First-principles data

PBE predicts that a neutral Cd monovacancy (site 1 of 2) in CdZn₂Se₃ (P3m1, trigonal) (48-atom cell) (remark: doubtful) has a total spin moment per cell of 0.118 μB and a maximum spin magnetic moment on a single atom of 0.014 μB.
r2SCAN predicts that a neutral native N interstitial in α-NaH₂N (Fddd, orthorhombic) (32-atom cell, from the pure elements) has an energy of formation of 1.6 eV.
PET-OMat-S (machine-learned potential) gives a neutral Mo-on-W antisite (next to 3 Mo, 1 Ta and 4 W) in TaW₆Mo (R3̄m, rhombohedral) (32-atom cell, from the pure elements) an energy of formation of 0.0 eV.
PBEsol gives a slab model of the (001) surface of titanium disilicide (about 8 Å thick) a D(E) averaged from about 0.2 eV below to about 0.2 eV above EF of 0.773 states/eV per atom.